DFT results

crystal; case; method; remark; result
gaseous Ir(NH2)2⁺; triplet, cation of: diamidoiridium; PBE0-D3(BJ)//ωB97X-D3(BJ); "the singlet is spin-contaminated, so the true gap is probably about twice this; a ground state's spin is unsure"; singlet energy relative to the triplet (without ZPE) 0.09 eV
low-k organosilicate glass (SiCOH) with a 1:1 CH3:Si ratio (Si22C22O33H66 supercell); one HF molecule, at one cell's bottleneck, centred 1.59 Å from the nearest atom of the undisturbed glass, closest contact H to H 1.98 Å; r²SCAN on r²SCAN+rVV10 geometries; "not checked against measurements; the glass is a bond-switching model"; "permeation barrier (highest point on the lowest-barrier path through the glass, relative to the free gas) 0.09 eV; ETS − E_min for diffusion (TS: highest point of the easiest path through the glass, min: lowest-energy site) 0.49 eV"